Simulation summary

[optB88-vdW//r2SCAN+rVV10] clean Ru(0001), reaction Hf(NMe2)4 → Hf(NMe2)3* + NMe2* (Hf(NMe2)4 = tetrakis(dimethylamido)hafnium) at a full inhibitor layer of hexafluoroacetylacetone (enol) (bound by Hhfac → C5HO2F6* + ½ H2; 2.5 per nm²), 1.57 nm² cell (remark: not checked against measurements; an unconfirmed saddle; the inhibitors move aside, over an unknown barrier): transition-state energy referenced to the reactants at infinite separation = 1.00 eV, surface reaction barrier starting from the adsorbed state = 2.09 eV, ΔE‡ shift of the TS level by the inhibitor (inhibited − uninhibited, best site on each) = 3.56 eV